Task: estimate the ωB97M-V//r2SCAN+rVV10 result for the reaction Hf(HCOO)* + 3 F* → Hf vacancy + HfF3(HCOO)(g) at a top Hf atom (originally bonded to 6 F) on amorphous HfF4 (1.39 nm² cell) (remark: not checked against measurements; one site of one small amorphous model).
Answer: E_des(etch product) 3.62 eV